Simulation summary

[EAM (force field)] TiCu₂ (space group P6/mmm): elastic constant C44 = 24.55 GPa, Poisson's ratio (Hill average) = 0.316, longitudinal speed of sound in a polycrystal = 4.830 km/s, transverse speed of sound in a polycrystal = 2.504 km/s, elastic Debye temperature = 346.0 K